DFT results

When a Zn atom (bonded to 5 O at 1.95 to 2.49 Å) in amorphous Ga-Zn oxide (Ga:Zn = 5:1) (defect-free, quenched sample 8) is calculated with LAK on r2SCAN geometries (remark: such values missed their lab check; a learned potential made the glass; the sign means little, as η is near 1), the ⁶⁷Zn quadrupole coupling constant (C_Q) is 17.9 MHz. When a Zn atom (bonded to 4 O and 1 H; to 4 O without the defect; 1.78 Å from the defect) at an O vacancy holding one H (charge +1; as H on metal; the missing O was bonded to 1 Ga and 2 Zn; nearest metals Zn at 1.6 Å, Zn at 1.9 Å, Ga at 2.8 Å, Ga at 3.2 Å and Ga at 3.4 Å) in amorphous Ga-Zn oxide (Ga:Zn = 1:1) is calculated with LAK on r2SCAN geometries (remark: such values missed their lab check; a learned potential made the glass; includes a lasting rearrangement of the glass), the ⁶⁷Zn quadrupole coupling constant (C_Q) is -16.9 MHz. When a Zn atom (bonded to 4 O at 1.92 to 2.00 Å) (the lower in coupling of 2 such) in amorphous oxide with a metal composition of In:Ga:Zn = 1:3:6 (defect-free, melt-quenched sample 6) is calculated with r2SCAN with semicore states (remark: such values missed their lab check; a learned potential made the glass), the ⁶⁷Zn quadrupole coupling constant (C_Q) is -16.3 MHz. We ran HSE06 on r2SCAN geometries on a Zn atom (bonded to 4 O; 3.10 Å from the defect) at interstitial H (charge +1; as a hydroxyl; nearest metals Ga at 2.4 Å, Ga at 2.6 Å, Ga at 2.8 Å, In at 3.1 Å and Zn at 3.1 Å) in amorphous oxide with a metal composition of In:Ga:Zn = 2:1:1 (remark: such values missed their lab check; a learned potential made the glass) and found that its ⁶⁷Zn quadrupole coupling constant (C_Q) is -29.8 MHz. When a Zn atom (bonded to 4 O; 3.61 Å from the defect) at interstitial H (charge -1; as H on metal; nearest metals Zn at 1.6 Å, Zn at 1.7 Å, Zn at 2.5 Å, Zn at 3.0 Å and Ga at 3.0 Å) in amorphous GaZnO_x (Ga/Zn = 1/5) is calculated with DFT-r2SCAN (remark: such values missed their lab check; a learned potential made the glass; usually not the lowest form at this charge; includes a lasting rearrangement of the glass), the ⁶⁷Zn quadrupole coupling constant (C_Q) is 11.7 MHz and the EFG asymmetry parameter η is 0.58. When a Zn atom (bonded to 4 O; 2.89 Å from the defect) at an O vacancy (charge 0; the missing O was bonded to 2 In and 2 Zn; nearest metals Zn at 1.5 Å, Zn at 1.6 Å, In at 2.3 Å, In at 2.6 Å and Zn at 2.9 Å) in amorphous InZnO_x (In/Zn = 1/2) is calculated with LAK on r2SCAN geometries (remark: such values missed their lab check; a learned potential made the glass), the ⁶⁷Zn quadrupole coupling constant (C_Q) is -29.6 MHz. When a Zn atom (bonded to 4 O; 3.18 Å from the defect) at interstitial H (charge +1; as a hydroxyl; nearest metals In at 2.5 Å, In at 2.6 Å, In at 2.7 Å, Ga at 2.7 Å and Zn at 3.0 Å) in amorphous In-Ga-Zn oxide (In:Ga:Zn = 5:1:6) is calculated with HSE06 on r2SCAN geometries (remark: such values missed their lab check; a learned potential made the glass), the ⁶⁷Zn quadrupole coupling constant (C_Q) is -18.6 MHz. We ran DFT-r2SCAN on a Zn atom (bonded to 4 O; 3.77 Å from the defect) at an O vacancy holding two H (charge +2; as one H on metal and a hydroxyl; the missing O was bonded to 4 Zn; nearest metals Zn at 1.9 Å, Zn at 1.9 Å, Zn at 2.1 Å, Zn at 3.2 Å and Zn at 3.4 Å) in amorphous InZnO_x (In/Zn = 1/3) (remark: such values missed their lab check; a learned potential made the glass; the sign means little, as η is near 1) and found that its ⁶⁷Zn quadrupole coupling constant (C_Q) is -10.1 MHz and its EFG asymmetry parameter η is 0.98. We ran r2SCAN with semicore states on a Zn atom (bonded to 4 O at 1.97 to 2.08 Å) in amorphous oxide with a metal composition of In:Ga:Zn = 4:1:1 (defect-free, melt-quenched sample 5) (remark: such values missed their lab check; a learned potential made the glass) and found that its ⁶⁷Zn quadrupole coupling constant (C_Q) is -14.9 MHz. When a Zn atom (bonded to 5 O; 3.89 Å from the defect) at interstitial H (charge -1; as a hydroxyl; nearest metals Ga at 2.4 Å, Ga at 2.4 Å, Zn at 2.6 Å, Ga at 3.2 Å and Ga at 3.3 Å) in non-crystalline InGaZnO4 formed by cooling at 3 kelvin per picosecond is calculated with HSE06 on r2SCAN geometries (remark: such values missed their lab check; a learned potential made the glass; it may ionize in a larger cell; metals trap two of the electrons, and in HSE06 such forms are almost never as stable as charge +1), the ⁶⁷Zn quadrupole coupling constant (C_Q) is 18.3 MHz. When a Zn atom (bonded to 4 O; 2.57 Å from the defect) at interstitial H (charge +1; as a hydroxyl; nearest metals Ga at 2.4 Å, Zn at 2.4 Å, Zn at 2.6 Å, In at 2.6 Å and In at 2.7 Å) in amorphous oxide with a metal composition of In:Ga:Zn = 3:2:1 is calculated with HSE06 on r2SCAN geometries (remark: such values missed their lab check; a learned potential made the glass), the ⁶⁷Zn quadrupole coupling constant (C_Q) is 32.6 MHz. We ran DFT-r2SCAN on a Zn atom (bonded to 4 O; 3.72 Å from the defect) at an O vacancy holding one H (charge -1; as H on metal; the missing O was bonded to 2 Ga and 1 Zn; nearest metals Ga at 1.5 Å, Ga at 1.7 Å, Zn at 2.1 Å, Zn at 3.2 Å and Zn at 3.4 Å) in amorphous oxide with a metal composition of In:Ga:Zn = 1:1:2 (remark: such values missed their lab check; a learned potential made the glass; metals trap two of the electrons, and in HSE06 such forms are almost never as stable as charge +1) and found that its ⁶⁷Zn quadrupole coupling constant (C_Q) is -13.9 MHz and its EFG asymmetry parameter η is 0.28.